Computed values

formula  space group  functional  remark  Ru Frenkel pair formation energy for well-separated defects [eV]
Ru  P63/mmc  RPBE  not checked against measurements  10.29